Simulation summary

rhombohedral Sc2InS(11-20) slab in R3m, 7.0 Å film by MACE-MPA-0 (machine-learned potential) -> surface energy 0.93 J/m2
tetragonal silver aluminium oxide(110) slab in I-42d, 5.2 Å film by MACE-MPA-0 (machine-learned potential) -> surface energy 1.17 J/m2
In5GaP6 in C2, (100) surface, 12.3 Å film by r2SCAN -> surface energy 0.73 J/m2
monoclinic Cu2Ge3O8(100) slab in C2/m, 14.4 Å film by mBEEF (remark: not the ground state; doubtful: it includes the strain energy of another functional's geometry) -> surface energy 0.59 J/m2